Computed values

DFT-PBEsol gives a sheet of VReS2Se2 (remark: doubtful) an EA of 4.6 eV.
rev-vdW-DF2 gives SnPtTe4 (P2/m) (+1% uniaxial strain along [010]) an average DOS within approximately ±0.2 eV of the Fermi level of 0.359 states/eV per atom.
DFT-PBEsol predicts that Si4Ti3Zr (Cmc2_1, No. 36) has a heat of formation of -0.9 eV atom⁻¹.
DFT-PBE predicts that InNa (R-3m, No. 166) has a calculated energy band gap of 0.0 eV.
MACE-MPA-0+D3(BJ) (machine-learned potential) predicts that Bi4OSe4Te (Cm) (remark: without LO-TO splitting) has a highest-frequency Γ mode without LO–TO splitting of 348 1/cm.
AM05 predicts that CaCd2S3 (Cmmm) has a volume per atom of 24 Å3/atom.
DFT-PBEsol gives AuCuSn2 (P-3m1) (-2.4% uniaxial strain along [0001]) a calculated energy band gap of 0.0 eV.
DFT (LDA) gives silver orthoborate (Ag3BO3) (R32, No. 155) (+1.2% uniaxial strain along [0001]) a strain energy of 0.332 meV/atom and an axial stress under uniaxial loading (tensile positive) of 0.691 GPa.